compound	case	functional	remark	infrared intensity per cell for polarization perpendicular to the surface [km/mol]
amorphous SiO₂ with 4.1 OH/nm²	band of the Si-O stretch of O bonded to Ru and Si (one mode per cell) at the reacting site before the step O-H* + O-Ru(C5H5)* → (O)2Ru* + CpH (earlier: RuCp2 binds at O-H and loses Cp as CpH), 1.5 nm² supercell	r2SCAN+rVV10	not checked against measurements; one small patch, and a learned potential made the glass	100